Computed values

rev-vdW-DF2 run on adsorbed SiF2N(CH3)2 splitting into adsorbed N(CH3)2 and SiF2 on the C54-TiSi2(131) slab (Si/Ti-terminated, axes a < b < c) finished: dTS(N-Si), breaking bond = 2.58 Å, magnitude of the TS imaginary frequency with the slab atoms held fixed = 86 cm⁻¹, net Bader charge of the adsorbate at the transition state = -0.72 e, ΔZPE‡ (forward) = -0.05 eV
rev-vdW-DF2 run on surface reaction SiH3N(CH3)2(a) → N(CH3)2(a) + SiH3(a) on Si-terminated NbSi2(10-12) with Cl preadsorbed at 9.1 atoms nm⁻², supercell area of 1.53 nm² (remark: the layer has a lower arrangement that the search missed; the surface itself rearranges; the layer rearranges into a higher form than its reference, and a lower one may exist; the search may have missed a lower arrangement of the layer; may include a further rebuilding of the surface) finished: dTS(N-Si), breaking bond = 2.69 Å, magnitude of the TS imaginary frequency with the slab atoms held fixed = 110 cm⁻¹, net Bader charge of the adsorbate at the transition state = -0.92 e, ΔZPE‡ (forward) = -0.05 eV
rev-vdW-DF2 run on the reaction SiH3N(CH3)2* → N(CH3)2* + SiH3* on Si-terminated tetragonal MoSi2(112) precovered with 14.5 F per nm², 1.24 nm² cell (remark: the layer has a lower arrangement that the search missed; the barrier may be too high, as the path starts above the reactants' lowest state; the surface itself rearranges; the layer rearranges into a higher form than its reference, and a lower one may exist; may include a further rebuilding of the surface) finished: dTS(N-Si), breaking bond = 2.44 Å, magnitude of the TS imaginary frequency with the slab atoms held fixed = 243 cm⁻¹, net Bader charge of the adsorbate at the transition state = -0.13 e, ΔZPE‡ (forward) = 0.05 eV